We ran PBEsol on HSE06 geometries on C on O's site next to C on O's site in monoclinic HfO2 (P21/c) (charge -1, spin 1/2, on the O site with 4 Hf at a mean 2.20 Å and the O site with 3 Hf at a mean 2.08 Å, about C1 symmetry, nucleus: Hf with 6 O at 2.07 to 2.27 Å and 1 C at 2.35 Å, 3.7 Å from the atom with the most spin) (remark: hardly checked against measurements for such a metal; the orbital term is left out, and may be large; the isotropic part lacks core polarization) and found that its Hf-177 isotropic HFCC is 18.9 MHz and its axial hyperfine constant b of hafnium-177 with A∥ = a + 2b is 4.43 MHz.